First-principles data

At the r2SCAN+rVV10 on rescaled r2SCAN geometries level, the bound F–vacancy pair, with the vacancy on the N site, in niobium nitride in P-6m2 (F coordination: 6 Nb + 8 N) (remark: not checked against measurements) shows a binding energy E_b between the vacancy and the F interstitial (zero-point vibrations omitted, positive if binding is favourable) of 3.90 eV and an E_b(F–vacancy) for interstitial F (positive = bound, incl. r²SCAN ZPE) of 3.95 eV.

According to r2SCAN meta-GGA, the bound F–vacancy pair, with the vacancy on the Ti site, in titanium carbide in Fm-3m (5 Ti and 2 C around the F atom, C of the host moved out of lattice position) (remark: not checked against measurements; the lone vacancy reconstructs, with host C displaced off the lattice sites) has a binding energy E_b between the vacancy and the F interstitial (zero-point vibrations omitted, positive if binding is favourable) of 3.91 eV and a vacancy trapping energy of interstitial fluorine with zero-point correction (positive when trapping is favorable) of 3.90 eV.

According to RPBE on rescaled r2SCAN geometries, the bound F–vacancy pair, with the vacancy on the N site, in divanadium nitride in P-31m (lowest-energy N site, F coordinated to 6 V) (remark: not checked against measurements) has a binding energy E_b between the vacancy and the F interstitial (zero-point vibrations omitted, positive if binding is favourable) of 1.13 eV and an E_b(F–vacancy) for interstitial F (positive = bound, incl. r²SCAN ZPE) of 1.12 eV.

According to r2SCAN meta-GGA, F trapped at a vacancy of N in Ta4N3 in I4/mmm (the lowest of the inequivalent N sites, F next to 5 Ta and 4 N) (remark: not checked against measurements; includes the vacancy's move to another kind of site) has a binding energy E_b between the vacancy and the F interstitial (zero-point vibrations omitted, positive if binding is favourable) of 1.11 eV and a vacancy trapping energy of interstitial fluorine with zero-point correction (positive when trapping is favorable) of 1.10 eV.

According to r2SCAN+rVV10 on rescaled r2SCAN geometries, the bound F–vacancy pair, with the vacancy on the Si site, in tungsten disilicide in I4/mmm (F coordination: 1 W + 4 Si) (remark: not checked against measurements) has a binding energy E_b between the vacancy and the F interstitial (zero-point vibrations omitted, positive if binding is favourable) of 4.36 eV and an E_b(F–vacancy) for interstitial F (positive = bound, incl. r²SCAN ZPE) of 4.39 eV.